{"compound": "α-cristobalite SiO2(101) with 2.4 OSiMe3 and 2.4 OH per nm²", "system": "C atom (in C4F6; bonded to 2 F and C, and to C of the surface) of reacted hexafluorobutadiene (turned into C5H3F6 (with CH3 from the slab, on Si)), coverage 0.61 per nm²", "method": "PBEsol ΔSCF on r²SCAN+rVV10 geometries", "remark": "its lab check passed, but had no case like this; one of several forms of this termination; other products may be lower", "C 1s BE (vs. E_vac of the adsorbate-free surface, one-point calibration to experiment) [eV]": 294.31}